Simulation summary

formula  symmetry  case  method  remark  result  experimental value
LaPdAs  P6₃/mmc  -  DFT-r2SCAN  -  volume per atom 22 Å^3/atom  -
Li₂CaO₂  P3̄m1  -  DFT-r2SCAN  -  calculated minimum direct energy gap 5.77 eV  -
SiTe₂  I4̄2d  (213) face  r2SCAN+rVV10  may be polar  γ_surf 0.6 J/m2  -
Cs₄Mg₃Br₂Cl₈  Cmce  -  DFT-r2SCAN  -  ΔHf -2.2 eV/atom  -
PdIBr  P4₂/n  -  DFT-r2SCAN  -  magnetic moment 0.0 μB/atom  -
Nd3MoCr2B12  C2/m  (010) surface  DFT-r2SCAN  -  γ_surf 2.4 J/m2  -
HfTe  P4/nmm  -  r2SCAN+rVV10  -  ΔHf -0.8 eV/atom  -
RbKNaAlH₂F₄  P4₂/mmc  (001) face  r2SCAN+rVV10  -  γ_surf 0.6 J/m2  -
HoCoSn  Pnma  -  DFT-r2SCAN  -  incompressibility 80 GPa  -
In6AsP5  P31m  -  r2SCAN+rVV10  -  magnetic moment 0.0 μB/atom  -
SiO₂  P2₁  -  DFT-r2SCAN  -  mass of H₂O taken up from ice in the first step relative to the material's initial mass 15.0 %  -
wurtzite-derived Mg₂SbN₃  Cmc2₁  -  DFT-r2SCAN  -  volumetric mass density 4.36 g/cm3; energy above the lowest-energy combination of other phases -8 meV per atom; cohesive energy (E_coh) 3.91 eV/atom  -
Co3Mn7O11  P1  -  r2SCAN+U  -  ΔHf -1.7 eV/atom  -
CuBO₂ delafossite  -  -  r2SCANh  -  ΔHf -1.1 eV/atom  -
Cu2SiTe2Se  Cmc21  -  perturbation theory (r2SCAN)  -  optical dielectric constant (AMSET input) 12.6  -
Zn₂Mo₃O₈  P6₃mc  (101̄0) face  r2SCAN+U  -  valence band maximum below the vacuum level 4.7 eV  Zn2Mo3O8 (P63mc): ionisation energy = 6.3 eV (film)